{"compound": "ferroelectric o-phase (Pca21) Hf0.5Zr0.5O2 (001) layer between two grounded Mo (110) contacts", "system": "bcc molybdenum constrained to the film's in-plane cell, ordered alloy 8 cationic layers thick, one domain, sharp interfaces, 1/2 surplus hydrogen per outer-layer cation on the top-electrode side, polarization defined against cubic fluorite and pointing away from that side", "method": "TASK on r2SCAN+rVV10 geometries", "remark": "not checked against measurements", "out-of-plane E-field in the film (negative if depolarizing) [MV/cm]": 0.0}